DFT results

Within HSE06 on r2SCAN geometries, an O atom (bonded to 2 In and 2 Ga at 1.87 to 2.59 Å) in InGaZnO4 in a low-density amorphous state at 5.53 g/cm³ (pristine structure from quench run 4) (remark: such values missed their lab check; a learned potential made the glass) is found to have a quadrupole coupling C_Q of ¹⁷O of -2.46 MHz. An O atom (bonded to 3 In and 1 Zn; to 3 In without the defect; 2.52 Å from the defect) at an O vacancy (charge +2; the missing O was bonded to 3 In and 1 Zn; nearest metals Zn at 2.1 Å, In at 2.5 Å, In at 2.8 Å, In at 2.9 Å and Zn at 3.2 Å) in amorphous In-Ga-Zn oxide (In:Ga:Zn = 5:1:3) was studied in DFT (r2SCAN) (remark: such values missed their lab check; a learned potential made the glass; includes a lasting rearrangement of the glass), where its quadrupole coupling C_Q of ¹⁷O equals 3.32 MHz and its field-gradient asymmetry η equals 0.74. An O atom (bonded to 3 Ga; 1.78 Å from the defect) at interstitial H (charge +1; as a hydroxyl; nearest metals Ga at 2.3 Å, Ga at 2.4 Å, Ga at 2.5 Å, Ga at 2.8 Å and Ga at 3.4 Å) in amorphous In-Ga mixed oxide with a molar In-to-Ga ratio of 1:5 was studied in DFT (r2SCAN) (remark: such values missed their lab check; a learned potential made the glass; includes a lasting rearrangement of the glass), where its quadrupole coupling C_Q of ¹⁷O equals 4.29 MHz and its field-gradient asymmetry η equals 0.19. An O atom (bonded to 1 In, 1 Ga and 1 Zn; 3.52 Å from the defect) at an O vacancy (charge +2; the missing O was bonded to 3 In; nearest metals In at 2.2 Å, In at 2.9 Å, In at 3.0 Å, Zn at 3.1 Å and Ga at 3.6 Å) in amorphous In-Ga-Zn-O (In:Ga:Zn = 2:1:2) was studied in DFT (r2SCAN) (remark: such values missed their lab check; a learned potential made the glass), where its quadrupole coupling C_Q of ¹⁷O equals 4.00 MHz and its field-gradient asymmetry η equals 0.37. Within LAK on r2SCAN geometries, an O atom (of a hydroxyl; neighbours Zn at 2.01 Å (which has 4 O), In at 2.29 Å (6 O), In at 2.40 Å (5 O); H at 0.993 Å; 0.99 Å from the defect) at interstitial H (charge +1; as a hydroxyl; nearest metals Zn at 2.3 Å, Zn at 2.3 Å, In at 2.6 Å, Ga at 2.8 Å and In at 3.0 Å) in amorphous In-Ga-Zn-O (In:Ga:Zn = 2:1:1) (remark: such values missed their lab check; a learned potential made the glass) is found to have a quadrupole coupling C_Q of ¹⁷O of -4.65 MHz and a field-gradient asymmetry η of 0.36. Within LAK on r2SCAN geometries, an O atom (bonded to 1 In, 1 Ga and 1 Zn; to 3 In and 1 Zn without the defect; 2.40 Å from the defect) at interstitial H (charge -1; as a hydroxyl; nearest metals In at 2.4 Å, In at 2.5 Å, Ga at 2.9 Å, Ga at 2.9 Å and In at 3.1 Å) in amorphous In-Ga-Zn-O (In:Ga:Zn = 4:2:3) (remark: such values missed their lab check; a learned potential made the glass; it may ionize in a larger cell; metals trap two of the electrons, and in HSE06 such forms are almost never as stable as charge +1; includes a lasting rearrangement of the glass) is found to have a quadrupole coupling C_Q of ¹⁷O of 5.77 MHz. Within LAK on r2SCAN geometries, an O atom (bonded to 1 In and 2 Ga; 2.80 Å from the defect) at interstitial H (charge -1; as H on metal; nearest metals Zn at 1.8 Å, In at 1.8 Å, Ga at 2.5 Å, Ga at 3.1 Å and In at 3.2 Å) in amorphous In-Ga-Zn-O (In:Ga:Zn = 2:2:1) (remark: such values missed their lab check; a learned potential made the glass; usually not the lowest form at this charge) is found to have a quadrupole coupling C_Q of ¹⁷O of 5.33 MHz. Within DFT (r2SCAN), an O atom (bonded to 2 In and 2 Zn at 1.96 to 2.30 Å) in amorphous In-Ga-Zn-O (In:Ga:Zn = 1:1:2) (pristine structure from quench run 1) (remark: such values missed their lab check; a learned potential made the glass) is found to have a quadrupole coupling C_Q of ¹⁷O of -1.89 MHz and a field-gradient asymmetry η of 0.72.